Computed values

## Al$_{3}$VO$_{6}$ [Pc, No. 7]
r2SCAN+U results
density: 4.23 g/cm³
energy above competing phases: 34 meV/atom

## Y$_{2}$BeC$_{2}$ [I4/mmm, No. 139]
r2SCAN+rVV10 results
density: 4.57 g/cm³
energy above competing phases: 4 meV/atom
cohesive energy: 6.01 eV/atom
states at Fermi level: 0.17 per eV per atom

## NaSr$_{5}$GeSe$_{5}$ [Cm, No. 8]
r2SCAN results
density: 4.20 g/cm³
energy above competing phases: 40 meV/atom
cohesive energy: 4.19 eV/atom

## sodium gallate [Pna2$_{1}$, No. 33]
r2SCAN+rVV10 results
density: 4.00 g/cm³
energy above competing phases: 11 meV/atom
cohesive energy: 4.55 eV/atom
measured: density = 3.91 g/cm³ (β-NaFeO2 type)

## tetragonal bismuth oxyiodide [P4/nmm, No. 129]
r2SCAN+D4 results
density: 7.83 g/cm³
energy above competing phases: -35 meV/atom
measured: density = 7.92 g/cm³

## Sr$_{8}$GeSi$_{7}$P$_{16}$ [I$\bar{4}$, No. 82]
r2SCAN results
density: 3.29 g/cm³
energy above competing phases: 21 meV/atom
cohesive energy: 4.09 eV/atom

## CaMgGe [Pnma]
r2SCAN results
density: 3.28 g/cm³
energy above competing phases: -93 meV/atom
cohesive energy: 3.22 eV/atom

## Ta$_{2}$NSe [R$\bar{3}$m, No. 166], spin-restricted
r2SCAN results
density: 12.04 g/cm³
cohesive energy: 6.75 eV/atom
states at Fermi level: 0.361 per eV per atom

## AgMgZnAlTe$_{4}$ [Pc, No. 7]
r2SCAN+rVV10 results
density: 5.00 g/cm³
energy above competing phases: 10 meV/atom
cohesive energy: 3.13 eV/atom

## WSiP$_{3}$ [R3m, No. 160]
r2SCAN results
density: 5.53 g/cm³
energy above competing phases: 4 meV/atom
cohesive energy: 4.90 eV/atom

## HfTi2Nb2C4As [P63/mmc]
PBEsol results
density: 8.09 g/cm³
energy above competing phases: -8 meV/atom
states at Fermi level: 0.43 per eV per atom

## Ba$_{9}$As$_{2}$Se$_{6}$ [Pnnm, No. 58]
r2SCAN results
density: 4.77 g/cm³
cohesive energy: 4.37 eV/atom

## Pb$_{2}$Ac$_{2}$O$_{7}$ [Imma, No. 74]
r2SCAN+rVV10 results
density: 9.37 g/cm³
energy above competing phases: 51 meV/atom
cohesive energy: 5.39 eV/atom

## Sr10Mg21Ge15 [I4/m]
LDA results
density: 3.88 g/cm³
energy above competing phases: 29 meV/atom
states at Fermi level: 0.20 per eV per atom

## HgBeTe2 [P-42c]
r2SCAN+rVV10 results
density: 6.92 g/cm³
energy above competing phases: 34 meV/atom
cohesive energy: 2.69 eV/atom

## NiZnAs [F$\bar{4}$3m, No. 216]
revTPSS results
density: 7.55 g/cm³
states at Fermi level: 0.39 per eV per atom